Simulation summary

According to PBEsol, skutterudite RhP3 has an electronic density of states near the Fermi level (within about 0.4 eV) of 0.131 states/eV per atom.
According to PET-OMat-S (machine-learned potential), HfZr5N6 [P-62m] has a VRH shear modulus G of 105.1 GPa, a VRH Young's modulus of 269.9 GPa, a C11 of 332.2 GPa, a C12 of 164.2 GPa, a C13 of 108.5 GPa and a C33 of 458.7 GPa.
According to r²SCAN, Ba2CuAuO4 [P4/mmm, No. 123] has an electronic density of states near the Fermi level (within about 0.4 eV) of 0.629 states/eV per atom.
At the vdW-DF-cx level, Ni on the Al site (11-fold site) in ZrPdAl5 [P4/mmm, No. 123] (1 of 20 replaced) (remark: doubtful: it includes the strain energy of another functional's geometry) shows a ΔE_sub of -0.52 eV.
According to r2SCAN-L, Pt12HfIn7 [P3m1] (middle pair) has an electronic density of states near the Fermi level (within about 0.4 eV) of 0.251 states/eV per atom.
According to HSEsol, the (110) surface of Ti5Ru4Al [P4/mmm] (6.5 Å film) has a calculated bandgap energy of 0.00 eV.
According to r2SCAN+SOC, Ge on the As site in ordered BaAgAs0.5Sb0.5 [P-6m2, No. 187] (1 of 4 replaced) has a ΔE_sub of 1.43 eV.
At the r²SCAN level, a CoVS3(100) slab [P2_1/m, No. 11] (thickness t = 11.6 Å) shows a specific surface energy of 0.92 J/m^2.
At the r2SCAN-L level, Au3Ag4 [C2/m, No. 12] (remark: doubtful: it includes the strain energy of another functional's geometry) shows an E_form of -0.01 eV atom⁻¹.
At the PBEsol level, the (001) surface of V2Mo13 [P-1] (12.7 Å film) shows an electronic density of states near the Fermi level (within about 0.2 eV) of 0.788 states/eV per atom.
At the r²SCAN level, Zr2Zn2GaAl [P-6m2] shows a mean atomic volume of 17.2 Å^3/atom.
At the EAM (force field) level, Fe3Pd2Pt2Ni2 [Cm, No. 8] shows a VRH shear modulus G of 42.21 GPa, a VRH Young's modulus of 117.6 GPa, a maximum zone-centre vibrational frequency of the computational cell of 253.8 cm⁻¹, a mixing enthalpy with respect to C2/m Fe3Pt4Ni2 and C2/m Fe3Pd4Ni2 of 29.69 meV/atom, a νH of 0.393 and an isotropic aggregate VP of 4.306 km/s.
At the r²SCAN level, Ba3SrPd2Au [R3m, No. 160] shows a calculated bandgap energy of 0.00 eV.
At the r²SCAN level, Ca6NiAs2 [P-62m] shows an electronic density of states near the Fermi level (within about 0.4 eV) of 0.497 states/eV per atom.
At the mTASK level, MnBiVO5 [P1, No. 1] shows a largest local magnetic moment (spin contribution) of 4.655 μB.
According to r²SCAN, N on the O site (site 1 of 3) in WO3 [Pbcm, No. 57] (1 of 24 replaced) has a total magnetic moment per cell of 1 μB and a largest local magnetic moment (spin contribution) of 0.642 μB.